With transition-state theory on r²SCAN+rVV10, we obtain for the reaction O-W(NtBu)2(NMe2)* + H2S → O-W(NtBu)2(SH)* + HNMe2 (co-reactant's ligand exchange; following O-H* + W(NtBu)2(NMe2)2 → O-W(NtBu)2(NMe2)* + HNMe2; the grafted W is bonded to one O of the surface) on low-cristobalite SiO2(101) carrying 4.9 single (Q³) SiOH groups per 100 Å² (in-plane supercell area of 1.63 nm²) (remark: this method missed its lab check on barriers; a lower path may exist) a lg(r/s⁻¹) per vacant site for reaction from the gas phase at 100 °C and 1 Torr of -4.6, a lg(r/s⁻¹) per vacant site for reaction from the gas phase at 200 °C and 1 Torr of -3.1, a lg(r/s⁻¹) per vacant site for reaction from the gas phase at 300 °C and 1 Torr of -2.1, a lg(r/s⁻¹) per vacant site for reaction from the gas phase at 400 °C and 1 Torr of -1.3, a log_10 k(100 °C) for barrier crossing by the adsorbed reactant (k in s⁻¹) of -0.5 and a log_10 k(200 °C) for barrier crossing by the adsorbed reactant (k in s⁻¹) of 2.3.